Calculated properties

Crystal	Space group	System	Theory	Remark	Result
Mg3In2SnO8	Cm	neutral Mg antisite on the In site (site 1 of 2), 28 atoms per supercell	DFT (PBEsol)	-	net spin magnetic moment per cell 1 μ_B; largest on-site spin moment 0.156 μ_B
Al2GeO5	Cmcm	-	rigid-ion Morse (force field)	doubtful: it relaxed to a cell whose proportions differ from the given one's by over 8%	bulk modulus B 207 GPa